DFT results

| Crystal | Symmetry | Method | Nearest-neighbour bond length d(Y–P) [Å] | Nearest-neighbour bond length d(Y–Te) [Å] |
|---|---|---|---|---|
| Y3P2Te | P-3m1 | r2SCAN | 2.77 | 3.14 |